DFT (LDA) gives V₃Zn₄ (space group P6/mmm, no. 191) a density of states N(E) averaged over approximately E_F ± 0.2 eV of 0.590 states/eV per atom.
v2-sregTM predicts that Cr₂InB₂ (space group Cmmm, no. 65) (+3% uniaxial strain along [010]) has a density of states N(E) averaged over approximately E_F ± 0.2 eV of 0.729 states/eV per atom.
DFT-PBEsol predicts that CaMg2Hg2 (space group I4/mmm) (on the lattice of CaMg2Au2) has a density of states N(E) averaged over approximately E_F ± 0.2 eV of 0.485 states/eV per atom.
AM05 predicts that Sc4AuIn3 (space group P4/mmm) has a density of states N(E) averaged over approximately E_F ± 0.2 eV of 0.969 states/eV per atom.
DFT (r2SCAN) predicts that MgIrZn2 (space group P4/mmm) has a density of states N(E) averaged over approximately E_F ± 0.2 eV of 0.383 states/eV per atom, an average v_F of 7.064 10⁵ m/s, an orientationally averaged unscreened plasma frequency of 7.029 eV, a basal-plane Drude plasma energy ħω_p of 7.027 eV, a free-carrier plasma energy in the c direction of 7.035 eV and a directionally averaged resistivity–mean free path product of 8.536 10⁻¹⁶ Ω m².
DFT (r2SCAN) gives SrZnPdGe₂ (space group I4̄m2, no. 119) a density of states N(E) averaged over approximately E_F ± 0.2 eV of 0.317 states/eV per atom, an orientationally averaged unscreened plasma frequency of 5.163 eV, a basal-plane Drude plasma energy ħω_p of 4.883 eV, a free-carrier plasma energy in the c direction of 5.681 eV, a directionally averaged resistivity–mean free path product of 15.15 10⁻¹⁶ Ω m² and a basal-plane ρλ of 16.86 10⁻¹⁶ Ω m².
hybrid DFT (HSE06) gives Ti₅MoCo₄ (space group P4/mmm, no. 123) (-1.5% biaxial strain in the (110) plane) a density of states N(E) averaged over approximately E_F ± 0.2 eV of 0.655 states/eV per atom, a strain energy per atom of 5.753 meV/atom and a mean in-plane normal stress in the tension-positive convention of -4.908 GPa.
DFT-PBEsol gives Al₅N₂As₃ (space group Imm2, no. 44) (on the lattice of Ga5N2As3) a density of states N(E) averaged over approximately E_F ± 0.2 eV of 0.054 states/eV per atom.
DFT-PBEsol gives HfPdGeSi (space group Pmn2₁, no. 31) a density of states N(E) averaged over approximately E_F ± 0.2 eV of 0.388 states/eV per atom, a Voigt–Reuss–Hill shear modulus of 35.17 GPa, a Young's modulus E in the Hill approximation of 97.15 GPa, a ν (Hill average) of 0.381, a polycrystalline longitudinal sound velocity of 4.405 km s⁻¹ and a speed of sound (shear waves, polycrystal) of 1.931 km s⁻¹.
TM gives SrCa₂Cu (space group P4mm, no. 99) a density of states N(E) averaged over approximately E_F ± 0.2 eV of 0.989 states/eV per atom and an average v_F of 3.310 10⁵ m/s.
DFT-PBEsol predicts that Heusler ScPd2Sn (space group Fm-3m) (+3% uniaxial strain along [001]) has a density of states N(E) averaged over approximately E_F ± 0.2 eV of 0.486 states/eV per atom, an average v_F of 4.767 10⁵ m/s, an orientationally averaged unscreened plasma frequency of 4.309 eV, a basal-plane Drude plasma energy ħω_p of 4.182 eV, a free-carrier plasma energy in the c direction of 4.552 eV and a directionally averaged resistivity–mean free path product of 14.30 10⁻¹⁶ Ω m².
hybrid DFT (HSE06) predicts that Ga₂Zn (space group C2/m, no. 12) has a density of states N(E) averaged over approximately E_F ± 0.2 eV of 0.307 states/eV per atom.
hybrid DFT (HSE06) predicts that LaTi₃ (space group Cmmm, no. 65) (remark: doubtful: it relaxed to a cell whose proportions differ from the given one's by over 8%) has a density of states N(E) averaged over approximately E_F ± 0.2 eV of 0.773 states/eV per atom and an average v_F of 3.169 10⁵ m/s.
r2SCAN-L predicts that MgY3C (space group Pm-3m) has a density of states N(E) averaged over approximately E_F ± 0.2 eV of 1.286 states/eV per atom.
DFT-PBEsol predicts that D019 Fe₃Ga (+1.6% uniaxial strain along [0001], other dimensions held) has a density of states N(E) averaged over approximately E_F ± 0.2 eV of 0.726 states/eV per atom, a spin polarization near the Fermi level of 0.35 %, a maximum site-projected spin moment of 2.225 Bohr magnetons, a strain energy per atom of 2.612 meV/atom and an applied uniaxial stress (σ > 0 for tension) of 4.924 GPa. When unstrained Fe3Ga (Fm-3m) is measured, the ordered moment is 2.18 μB (for Fe, 298 K, site D).
vdW-DF3-opt1 gives ZrAu₂In (space group Pmmm, no. 47) a density of states N(E) averaged over approximately E_F ± 0.2 eV of 0.637 states/eV per atom.
HSE06+D3(BJ) predicts that gold(II) fluoride (space group Cmce, no. 64) (+1% uniaxial strain along [001]) has a density of states N(E) averaged over approximately E_F ± 0.2 eV of 0.273 states/eV per atom, a strain energy per atom of 0.087 meV/atom and an applied uniaxial stress (σ > 0 for tension) of 0.209 GPa.
DFT (r2SCAN) predicts that Al₂NiSi (space group P6₃/mmc, no. 194) (on the lattice of Mg2NiSi) has a density of states N(E) averaged over approximately E_F ± 0.2 eV of 0.634 states/eV per atom.
optB88-vdW gives B2 PdCu a density of states N(E) averaged over approximately E_F ± 0.2 eV of 0.888 states/eV per atom and an average v_F of 3.242 10⁵ m/s.
hybrid DFT (HSE06) predicts that NbSi₂C₃ (space group I4̄m2, no. 119) has a density of states N(E) averaged over approximately E_F ± 0.2 eV of 0.332 states/eV per atom.
SOGGA gives MgLa₂Y (space group P4mm, no. 99) (+0.8% biaxial strain in the (001) plane) a density of states N(E) averaged over approximately E_F ± 0.2 eV of 1.228 states/eV per atom, an average v_F of 2.897 10⁵ m/s, a strain energy per atom of 0.287 meV/atom and a mean in-plane normal stress in the tension-positive convention of 0.218 GPa.
DFT-PBEsol gives TaRe₂MoP₄ (space group P3m1, no. 156) a density of states N(E) averaged over approximately E_F ± 0.2 eV of 0.529 states/eV per atom, a Voigt–Reuss–Hill shear modulus of 105.4 GPa, a Young's modulus E in the Hill approximation of 276.6 GPa, a single-crystal elastic constant C11 of 309.6 GPa, a single-crystal elastic constant C12 of 186.2 GPa and a single-crystal elastic constant C13 of 192.5 GPa.
DFT-PBEsol predicts that InAl2P2Bi (space group P3m1) (remark: doubtful) has a density of states N(E) averaged over approximately E_F ± 0.2 eV of 0.474 states/eV per atom.
r2SCAN+SOC predicts that ordered CaCuAs₀.₅Sb₀.₅ (space group P6̄m2, no. 187) (-2.4% biaxial strain in the (10-10) plane) has a density of states N(E) averaged over approximately E_F ± 0.2 eV of 0.117 states/eV per atom, a strain energy per atom of 10.23 meV/atom and a mean in-plane normal stress in the tension-positive convention of -3.280 GPa.
LDA+SOC predicts that TiCu₃ (space group P4/mmm, no. 123) has a density of states N(E) averaged over approximately E_F ± 0.2 eV of 0.735 states/eV per atom and an average v_F of 4.074 10⁵ m/s.
DFT (r2SCAN) gives Sc₃NiAl₃Si₂ (space group P6̄2m, no. 189) a density of states N(E) averaged over approximately E_F ± 0.2 eV of 0.407 states/eV per atom.
DFT-PBEsol gives NbAl (space group Cmcm, no. 63) a density of states N(E) averaged over approximately E_F ± 0.2 eV of 0.353 states/eV per atom, an average v_F of 4.588 10⁵ m/s, an orientationally averaged unscreened plasma frequency of 3.723 eV and a directionally averaged resistivity–mean free path product of 19.12 10⁻¹⁶ Ω m².
sX-LDA predicts that ordered TiSiTe₀.₅Se₀.₅ (space group P4mm, no. 99) has a density of states N(E) averaged over approximately E_F ± 0.2 eV of 0.141 states/eV per atom.
LDA+U+SOC predicts that SrLaPd₂Sb₂ (space group P3̄m1, no. 164) has a density of states N(E) averaged over approximately E_F ± 0.2 eV of 0.445 states/eV per atom.
MS-B86bl gives Ca₂Pd₃Ga (space group R3̄m, no. 166) a density of states N(E) averaged over approximately E_F ± 0.2 eV of 0.399 states/eV per atom.
hybrid DFT (HSE06) predicts that ScAu2Sn (space group I4/mmm) has a density of states N(E) averaged over approximately E_F ± 0.2 eV of 0.296 states/eV per atom and an average v_F of 10.26 10⁵ m/s.
DFT (r2SCAN) gives TiAl3-type Pd₃In (space group I4/mmm, no. 139) a density of states N(E) averaged over approximately E_F ± 0.2 eV of 0.365 states/eV per atom and an average v_F of 7.200 10⁵ m/s.